{"compound": "hydroxylated wurtzite ZnO(0001), with 5.6 bridging OH per nm²", "system": "surface O atom (bonded to H and Zn, and to Sn of the adsorbate; accepting an H bond from O, donating an H bond to O; 0.7 Å above the adsorbate-free surface's top heavy atom) beside the adsorbed product of the step O-Sn(iPr)(NMe2)2* + H2O → O-Sn(iPr)(NMe2)(OH)* + HNMe2 (earlier: Sn(iPr)(NMe2)3 binds at O-H and loses NMe2 as HNMe2), coverage 0.92 per nm²", "method": "r²SCAN ΔSCF on r²SCAN+rVV10 geometries", "remark": "its lab check passed, but had no case like this; the slab has an unscreened polarization field; the slab's own field lowers the top's lines by roughly 0.2 eV against the substrate's; the product may have lower forms", "binding energy Eb of the oxygen 1s level with respect to the vacuum level of the surface without adsorbates (calibrated to one measured line) [eV]": 534.20, "O 1s binding energy shift relative to the substrate peak [eV]": 0.93, "initial-state contribution to the O 1s core-level shift relative to the substrate peak [eV]": 0.01}
{"compound": "As dangling bond (backed by two Ga and one As) with added OH near the interface of Al2O3 on As-terminated GaAs(001)", "system": "1.2 Å from interface 2 on the GaAs side, bottom As-terminated GaAs(001) surface in contact with Al₂O₃", "method": "TASK", "remark": "one site in one model; a metastable level in HSE06; a lower structure may be missing; the passivant also bonds to other atoms; a nearby site is lower; a lower state of another sort isn't counted; the same calculation in HSE06 missed its lab check", "E(0/-1) − EV, with EV of GaAs [eV]": 1.25}
{"compound": "ordered Hf₀.₅Zr₀.₅O₂", "space_group": "Pc, #7", "system": "N_O-W_Hf associate, polar orthorhombic phase, Hf and Zr in alternate (001) planes, charge -1, spin 1, on the O site with 2 Hf and 2 Zr at a mean 2.19 Å, about C1 symmetry, nucleus: Zr with 7 O at 2.04 to 2.25 Å, 3.44 Å from the atom with the most spin", "method": "HSE06", "remark": "hardly checked against measurements for such a metal; the isotropic part lacks core polarization", "⁹¹Zr anisotropic hyperfine coupling constant b (A∥ = a + 2b) [MHz]": -0.30}
{"compound": "rutile SnO2", "space_group": "P42/mnm", "system": "Be migration by the interstitial mechanism, path: the lowest for long-range travel along one line, charge +2", "method": "PBEsol", "remark": "not checked against measurements", "lowest principal value of the elastic dipole difference, saddle point minus orientation-averaged ground state (positive = expansive) [eV]": -2.7, "intermediate principal value of the saddle-point elastic dipole tensor relative to the orientation-averaged ground state (positive = expansive) [eV]": -0.3, "highest principal value of the activation elastic dipole tensor (saddle point minus orientation-averaged ground state, positive for expansion) [eV]": 2.5}
{"compound": "gaseous TeH(OtBu)", "system": "name: (tert-butoxo)hydridotellurium", "method": "ωB97X-D3(BJ)", "Te–H distance (center to ligand) [Å]": 1.662, "r(Te-O) [Å]": 1.950, "H–Te–O angle [degrees]": 96}
{"compound": "initially clean Al(111) surface with H at a coverage of 10.9 × 10¹⁴ cm⁻²", "system": "recoil ejection of AlH from the surface, kick along the outward normal to the group AlH as a whole, which has 3 Al-Al and 3 Al-H bonds to the surface and whose Al lies 1.58 Å below the highest atom, 0.83 nm² cell at 0 K, one trajectory after a recoil of 4.123 eV, the departing fragment being the kicked atoms with any ligands that hung on them, less any that have broken away", "method": "r²SCAN molecular dynamics", "remark": "the fragment may still share charge with the slab where its flight was stopped", "sphere-integrated spin magnetization of the escaping fragment at 9.92 fs [μB]": 0.00, "sphere-integrated spin magnetization of the escaping fragment at 21.53 fs [μB]": 0.00, "sphere-integrated spin magnetization of the escaping fragment at 36.63 fs [μB]": 0.00, "sphere-integrated spin magnetization of the escaping fragment at 52.77 fs [μB]": 0.00, "sphere-integrated spin magnetization of the escaping fragment at 69.83 fs [μB]": 0.00, "sphere-integrated spin magnetization of the escaping fragment at 94.53 fs [μB]": 0.13}
{"compound": "free-standing (001) slab of monoclinic (P21/c) ZrO₂ with 6 cation layers", "system": "2×1 cell, bare, 1 La on Zr sites and 1 F on O sites per 54 Å² cell, dopants in the second cation layer", "method": "r²SCAN+rVV10", "remark": "this method missed its lab check", "dopant segregation energy (mid-film reference, negative when segregation is favored) [eV per La]": -0.370}
{"compound": "an As vacancy near the interface of Al2O3 on cation-terminated In0.5Ga0.5As(001)", "system": "4.9 Å into the In0.5Ga0.5As from interface 1, the upper cation-terminated (001) face of In0.5Ga0.5As against Al2O3, at a site bonded to 2 Ga + 2 In, Fermi level at the VBM of In0.5Ga0.5As, against grey As", "method": "HSE06", "remark": "one site in one model; includes a wider rearrangement of the stack; not checked against measurements", "formation energy, charge state +1 [eV]": 2.14, "formation energy, charge state -2 [eV]": 4.84}
{"compound": "β-trisilicon tetranitride", "system": "Ge_Si-Si_N associate, charge +2, Cs symmetry, local vibrational mode: the 3rd highest of 3, mostly of atoms other than the defect's Si, in a phonon gap", "method": "RPBE at r²SCAN's lattice", "remark": "its lab check passed, but had no case like this; may lie within the host's longitudinal optical band", "harmonic wavenumber ν̃ [1/cm]": 757}
{"compound": "product complex of the gas-phase ligand exchange Cu(P(CH3)3)(acac) + AlCl3 → Cu(P(CH3)3)Cl + Al(acac)Cl2", "system": "singlet; acac: acetylacetonate", "method": "r²SCAN-D4//ωB97X-D3(BJ)", "remark": "not checked against measurements", "ΔH_298 with respect to the isolated reactants [kJ/mol]": -224.5}
{"compound": "In₂O₃ (amorphous)", "system": "O atom (bonded to 4 In at 2.15 to 2.42 Å), defect-free, melt-quenched sample 6", "method": "r²SCAN with semicore states", "remark": "such values missed their lab check; a learned potential made the glass", "electric quadrupole coupling constant C_Q of the O-17 nucleus [MHz]": 4.18}
{"compound": "amorphous phase of Ta₂O₅", "system": "reaction Ta-O + CH3OH → Ta-OCH3 + H-O of one molecule with one Ta-O bond, bond selected as typical, Ta–O distance 2.11 Å, first shell of 6 O for the attacked Ta and 3 Ta for the leaving O, Ta–O–Ta angles involving the bond 104°, 127°", "method": "r²SCAN on r²SCAN+rVV10 geometries", "remark": "the same calculation in r2SCAN+rVV10 missed its lab check on reaction energies; a learned potential made the glass; other bonds change too; the search is unsure in glasses with a metal; the attacked bond doesn't fully break; includes a lasting rearrangement of the glass", "reaction energy relative to the gas-phase molecule and the pristine glass (negative = exothermic) [eV]": 2.06}